Simulation summary

## otherwise H-covered Si(001)-2×1 with rebonded SB steps, reaction AsH2C(CH3)3(g) → AsHC(CH3)3* + H* (dissociative adsorption) at the two atoms of the upper terrace's last dimer (bare Si and bare Si), 4.73 nm² cell
r²SCAN+rVV10 results
zero-point correction to the activation barrier (from the adsorbed state): -0.07 eV
zero-point correction to the transition-state energy (relative to the separated reactants): -0.04 eV
zero-point correction to the adsorption energy before reaction: 0.02 eV
zero-point correction to the reaction energy (from the separated reactants to the product): 0.02 eV